RePd6Au2 (C2/m) by DFT-PBEsol => ⟨d⟩ from the Re site to its 12 NNs 2.746 Å
MnReB8 (P2/m) by DFT-r2SCAN => ⟨d⟩ from the Re site to its 12 NNs 2.248 Å